DFT results

Calculations on HfMoNiTi [P4mm] with PBEsol yield an elastic-constant Debye temperature TD of 313.6 K. With r2SCAN+D4, we obtain for a neutral In-on-Sb antisite (site 1 of 3) in In3Al4As4Sb3 [Cm] (42-atom cell, from the pure elements) (remark: doubtful: it includes the strain energy of another functional's geometry) an energy of formation of 2.09 eV. With PET-MAD-S 1.6 (machine-learned potential), we obtain for Ga5N6Sc [C2/m] an average volume per atom of 9.7 Å^3/atom. With r2SCAN+rVV10, we obtain for Ir8RhTi3 [P2/m] a DOS within ~0.4 eV of EF of 0.707 states/eV per atom.